{"formula": "defective α-AlF3(01-12) surface with one AlF3 added as an ad-unit", "case": "reaction Al* + 3 F* + Hacnac(g) → AlF2(acnac)(g) + HF(g) (acnac = 4-iminopent-2-en-2-olate) at the added Al atom (originally bonded to 5 F), surface area of 1.92 nm² per cell", "xc": "RPBE//r²SCAN+rVV10", "remark": "r2SCAN+rVV10 missed its lab check on which materials etch", "energy of the overall reaction per atom removed [eV]": 1.03}
{"formula": "bulk solid ZrF4", "sg": "C2/c", "case": "etch reaction ZrF4(s) + 3 Htfac(g) → ZrF(tfac)3(g) + 3 HF(g) (tfac = trifluoroacetylacetonate)", "xc": "r²SCAN+rVV10", "energy of the overall reaction per atom removed [eV]": 2.26}
{"formula": "β-ZrF4(100) surface", "case": "reaction Zr* + 4 F* + 3 Htfac(g) → Zr vacancy + ZrF(tfac)3(g) + 3 HF(g) (tfac = trifluoroacetylacetonate) at a top Zr atom (originally bonded to 6 F), surface area of 1.54 nm² per cell", "xc": "r²SCAN+rVV10", "remark": "this method missed its lab check on which materials etch", "energy of the overall reaction per atom removed [eV]": 3.12}
{"formula": "bulk solid AgCl", "sg": "Fm-3m", "case": "etch reaction AgCl(s) + HI(g) → AgI(g) + HCl(g)", "xc": "r²SCAN+rVV10", "energy of the overall reaction per atom removed [eV]": 1.89}